Crystal, Space group, Method, Electron mean free path λ at room temperature (r2SCAN) [nm]
PdCuBe3Al, R3m, "phonons alone in r2SCAN, at 300 K", 21.1
half-Heusler MgCuBi, -, "phonons alone in r2SCAN, at 300 K", 20.9
Th2AsS, P4/mmm, "phonons alone in r2SCAN, at 300 K", 7.6
PtTeSe, P3m1, "phonons alone in r2SCAN, at 300 K", 9.5
Ti3N2H, Immm, "phonons alone in r2SCAN, at 300 K", 4.4
C11b TaNi2, -, "phonons alone in r2SCAN, at 300 K", 9.1
L12 LuAl3, -, "phonons alone in r2SCAN, at 300 K", 20.3
LiAl3, P4/mmm, "phonons alone in r2SCAN, at 300 K", 14.9
LaRhSi3, I4mm, "phonons alone in r2SCAN, at 300 K", 6.4
ThCd3, P63/mmc, "phonons alone in r2SCAN, at 300 K", 5.7
K3Cu2S3, P-62m, "phonons alone in r2SCAN, at 300 K", 5.2
LaMg2Si2, P4/mmm, "phonons alone in r2SCAN, at 300 K", 11.8
LiPt2Hg, P4/mmm, "phonons alone in r2SCAN, at 300 K", 13.7
MgAg2Zn, P4/mmm, "phonons alone in r2SCAN, at 300 K", 19.0
NaCaHg2, Fm-3m, "phonons alone in r2SCAN, at 300 K", 4.9
Li4PdPt3H4, P4/mmm, "phonons alone in r2SCAN, at 300 K", 26.8
ScMgRh4Tl2, P4/mmm, "phonons alone in r2SCAN, at 300 K", 30.4
Sc3ZnO, Pm-3m, "phonons alone in r2SCAN, at 300 K", 9.2
LiPdCuBe, P4/nmm, "phonons alone in r2SCAN, at 300 K", 15.2
NiAs-type PtSb, -, "phonons alone in r2SCAN, at 300 K", 6.7
PrPd5Cu2, I4/mmm, "phonons alone in r2SCAN, at 300 K", 19.0
MgCu4In, F-43m, "phonons alone in r2SCAN, at 300 K", 10.8
NaSrCu2P2, P-6m2, "phonons alone in r2SCAN, at 300 K", 14.9
hexagonal Pd2Ge, P-62m, "phonons alone in r2SCAN, at 300 K", 10.8
Ti2ZnC, P63/mmc, "phonons alone in r2SCAN, at 300 K", 5.0
half-Heusler MgPdSb, -, "phonons alone in r2SCAN, at 300 K", 11.5
Mg2Cu2GeSi, P4/nmm, "phonons alone in r2SCAN, at 300 K", 15.7
ScPd5H2, Cmmm, "phonons alone in r2SCAN, at 300 K", 9.2
Ti6BeTe2, P-62m, "phonons alone in r2SCAN, at 300 K", 3.4
KCo2As2, I4/mmm, "phonons alone in r2SCAN, at 300 K", 10.8
CaNiGeH, P4/nmm, "phonons alone in r2SCAN, at 300 K", 6.9
Sc2PS, R-3m, "phonons alone in r2SCAN, at 300 K", 9.4